* BaCoRh4P2 (Immm, orthorhombic): DFT (PBEsol) (remark: without LO-TO splitting) maximum zone-center phonon frequency (no LO-TO splitting) 432 cm⁻¹
* Mn3Pt2PdNi2 (Pmmm, orthorhombic): optB88-vdW density of states within about 0.2 eV of the Fermi energy 0.630 states/eV per atom, near-E_F spin polarization 17.54 %, highest spin moment of any atom 3.465 μB
* ScNiZnAl (F-43m, cubic): DFT (r2SCAN) V/N 14.6 Å³/atom
* CdSnAsSb (Cc, monoclinic), ε_[001] = +2%, uniaxial: DFT (r2SCAN) strain-induced change in total energy 2.306 meV/atom, σ_uniaxial (tensile > 0) 1.218 GPa
* Mn2Fe3Co2 (I4mm, tetragonal): PBEsol+DMFT largest long-lived d-shell local moment in the paramagnetic state 1.278 μB, instantaneous d-shell moment (maximum over sites) 2.192 μB, mass enhancement m*/m 2.104
* RbCdCl2Br (P4/mmm, tetragonal), ε_[001] = +1%, uniaxial: DFT (r2SCAN) calculated E_g (direct) 2.622 eV
* Hf3Pd2Pb3 (P-62m, hexagonal): PET-MAD-S 1.6 (machine-learned potential) min. optical phonon freq. at Γ (imag. as negative) 39.10 cm⁻¹
* C20H17ClN2O4 (P1, triclinic), at p = 8 GPa: optB88-vdW (remark: doubtful) m_e* 3.43 m₀
* BaZrSe3 (barium zirconium selenide) (I4/mcm, tetragonal): r2SCAN0 calculated band gap 2.22 eV
* In2Si2S5O (Cm): r2SCAN+D3(BJ)-ATM E_form -0.94 eV atom⁻¹
* CO2 (carbon dioxide) (P42/mnm, tetragonal), at p = 1.5 GPa: r2SCAN+D3(BJ) m_e* 0.74 m₀
* YAlSi2 (P-3m1, trigonal): DFT (LDA) (remark: without LO-TO splitting) maximum zone-center phonon frequency (no LO-TO splitting) 404 cm⁻¹
* Kr (krypton) (P63/mmc, hexagonal): HSE06+BSE binding energy of the first direct exciton 2.047 eV, lowest bright exciton energy 6.600 eV, refractive index at λ = 589 nm from the Bethe–Salpeter equation 1.470 [expt.: Kr (solid, Fm-3m): exciton binding energy = 1.5 eV (Frenkel exciton, gap minus lowest exciton energy), refractive index = 1.346 (at 546.1 nm, solid at the triple point)]
* Zr2WSi2 (P4/mbm, tetragonal), +2.4% equibiaxial strain in (001): vdW-DF V/N 18.2 Å³/atom
* TbOF (R-3m): DFT (PBEsol) V/N 13.3 Å³/atom
* Hf4Ru3Co (Pmmm), +0.5% biaxial strain in the (001) plane: DFT (PBEsol) net spin moment 0.08 μB per atom